Simulation summary

## dissociation of adsorbed H₂O₂ into 2 OH* on Ir(111) precovered with 1.9 EtCp nm⁻², 1.61 nm² cell
RPBE//rev-vdW-DF2 results
remark: the reactant is unbound in this method, so this means little
activation barrier relative to the adsorbed reactant: 0.06 eV